{"formula": "wurtzite GaN", "sg": "P63mc", "case": "B on Ga's site next to O on N's site, charge +1, Cs symmetry", "xc": "PBEsol at r2SCAN's lattice", "mean distance from B to 3 N neighbours (for the defect's B) [Å]": 1.534, "mean distance from O to 3 Ga neighbours (for the defect's O) [Å]": 1.934}